Computed values

Task: estimate the GGA-PBEsol result for Cu on the C site in 3C-SiC (space group No. 216) (net charge: +2, unpaired electrons: 1) (remark: rough, as its electronic state depends on the k-points; sensitive to a small gap between the defect's levels).
Answer: on-site force constant of Cu (softest direction) 9.1 eV/Å², on-site force constant of Cu (intermediate direction) 10.6 eV/Å² and on-site force constant of Cu (stiffest direction) 15.9 eV/Å²